Simulation summary

Formula; Symmetry; Theory; Result; expt.
PbGe₇; No. 115; r²SCAN; "ρ 5.967 g/cm³; average distance from each atom to its closest neighbor 2.506 Å; a 4.113 Å; c lattice constant 11.77 Å; mean bond length between the Pb site and its 4 nearest neighbours 2.670 Å"; -
In₂O₃ (indium(III) oxide); No. 12; GGA-PBEsol; "ρ 7.504 g/cm³; average distance from each atom to its closest neighbor 2.138 Å; a 13.62 Å; b lattice parameter 3.316 Å; c lattice constant 8.328 Å; conventional-cell β 101.6 degrees"; In2O3 (cubic, Ia-3): density = 7.18 g/cm³ (298 K)
Hf4Mo; R-3m; r²SCAN; "ρ 13.07 g/cm³; average distance from each atom to its closest neighbor 2.764 Å; a 4.906 Å; c lattice constant 14.81 Å; mean bond length between the Hf site and its 14 nearest neighbours 3.198 Å"; -
Pt₃Co₄Ni; No. 6; GGA-PBEsol; "ρ 14.78 g/cm³; average distance from each atom to its closest neighbor 2.465 Å; a 5.216 Å; b lattice parameter 2.627 Å; c lattice constant 7.212 Å; conventional-cell β 90.19 degrees"; -